First-principles data

ωB97M-V/SMD//B3LYP-D4 gives Si–O bond cleavage in Si(OSiH$_{3}$)$_{2}$F-OSiH$_{3}$ (a cluster model of SiO$_{2}$) by H$_{3}$PO$_{4}$ in aqueous solution (3 additional explicit water molecules, 1 M etchant, associative mechanism) (remark: this method missed its lab check) a ΔG(separated reactants → reactant complex) at 25 °C of 29.6 kJ mol⁻¹, a relative Gibbs energy of TS1 (Si-O formation, 25 °C, separated reactants taken as zero) of 50.5 kJ mol⁻¹, a free-energy difference at 25 °C (first intermediate, an adduct, minus separated reactants) of 42.4 kJ mol⁻¹, a free energy of intermediate 2 (an adduct) with respect to the isolated reactants at 25 °C of 57.1 kJ mol⁻¹ and a Gibbs free energy of the product complex relative to the separated reactants at 25 °C of 35.8 kJ mol⁻¹. LC-ωPBE-D3(BJ)/SMD//B3LYP-D4 predicts that the aqueous cleavage of the In-O bond of In(OH)2(H2O)-OZn(OH)(H2O)2 (a cluster model of an oxide of In, Ga, Zn or Sn, such as IGZO or ITO) by HF with H3O⁺ (3 further explicit waters, etchant at 1 mol/L, its parts already together, a path on which the metal first binds the new group) (remark: this method missed its lab check; includes the metal's uptake of water; the metal may hold too few waters; forms with a further bridge, which can be much lower, were left out) has a ΔG(separated reactants → reactant complex) at 25 °C of -98.3 kJ mol⁻¹, a relative Gibbs energy of TS1 (In-F formation, 25 °C, separated reactants taken as zero) of -69.7 kJ mol⁻¹, a Gibbs free energy of the first intermediate (bond intact, new non-water ligand on the metal) relative to the separated reactants at 25 °C of -103.0 kJ mol⁻¹, a ΔG(TS2, 2 H transfers) vs. separated reactants at 25 °C of -62.3 kJ mol⁻¹, a Gibbs free energy of the second intermediate (bond intact, new non-water ligand on the metal) relative to the separated reactants at 25 °C of -60.2 kJ mol⁻¹ and a Gibbs free energy of the product complex relative to the separated reactants at 25 °C of -82.9 kJ mol⁻¹.